Simulation summary

| Compound | Space group | System | Method | Remark | Result | expt. |
|---|---|---|---|---|---|---|
| Sn4SbAs2 | C2, No. 5 | - | r2SCAN | doubtful: it includes the strain energy of another functional's geometry | configurational energy (I-42m ordering taken as zero) 31.14 meV per atom | - |
| Ga5Al3Sb6As2 | Cm, No. 8 | - | PET-OMat-S (machine-learned potential) | - | volume 28.3 Å³ per atom | - |
| CuMoF6 | P-3 | - | CHGNet 0.3.0 (machine-learned potential) | - | configurational energy (R-3 ordering taken as zero) 91.14 meV per atom | - |
| tungsten tetraboride (WB4) | Immm, No. 71 | shear strain of +3.38% between the [100] and [010] directions | HSE06 | - | electronic DOS in a window of about ±0.2 eV centered on the Fermi energy 0.063 states/eV per atom; strain energy 9.325 meV per atom; σ_shear 10.56 GPa | - |
| LaCo2B2 (lanthanum cobalt boride) | I4/mmm, No. 139 | uniaxially strained by +3% along [001] | r2SCAN | - | lattice parameter a 3.561 Å; c 10.56 Å; density 6.901 g cm⁻³; mean nearest-neighbor separation 2.196 Å; minimum first-shell coordination distance d_min of B 1.972 Å; maximum first-shell bond length around boron 1.972 Å | unstrained LaCo2B2 (ThCr2Si2 type, I4/mmm): a = 3.61, c = 10.2 Å (polycrystal, powder X-ray diffraction) |
| MgHgPb2As4 (magnesium mercury lead arsenide) | I-4, No. 82 | +1% (001) biaxial strain | TM | - | strain energy 0.825 meV per atom; average in-plane stress (tensile positive) 0.459 GPa | - |
| La-Mn-Al compound LaMnAl6 | P4/mmm, No. 123 | alternating spin-up and spin-down (001) planes | HSE06 | - | electronic DOS in a window of about ±0.4 eV centered on the Fermi energy 0.262 states/eV per atom; maximum site-projected spin moment 3.448 μB | - |
| Ag-Zn compound Ag7Zn3 | C2/m, No. 12 | -1% (001) biaxial strain | PBEsol | - | volume 15.7 Å³ per atom | - |
| Pd-Sn compound Pd7Sn | Fm-3m, No. 225 | - | OFR2 | - | electronic DOS in a window of about ±0.2 eV centered on the Fermi energy 1.171 states/eV per atom | - |
| Al2NP | Pmma, No. 51 | - | HSEsol | doubtful: the cells may differ in a second way, such as a distortion that only some of them made, so their differences needn't come from the stated change | computed minimum direct band gap 1.083 eV | - |
| Hf4InC2As | P-6m2, No. 187 | - | r2SCAN | - | enthalpy of formation -1.00 eV per atom | - |
| Ti2ZrMoS8 (titanium zirconium molybdenum sulfide) | P2/m, No. 10 | - | PBEsol+DMFT | - | largest long-lived d-shell local moment in the paramagnetic state 0.762 μB; max. d-shell μ_inst 1.943 μB; quasiparticle mass enhancement 1/Z 1.551 | - |